1. monolayer hexagonal BN, reaction ZnEt2 → ZnEt* + Et* (dissociative adsorption), periodic cell with a 1.35 nm² cross section: r2SCAN+rVV10 saddle-point distance R(Zn···N) of the bond formed in the reaction 2.06 Å, saddle-point distance R(C···B) of the bond formed in the reaction 1.89 Å, TS bond length of the scissile Zn-C bond 2.14 Å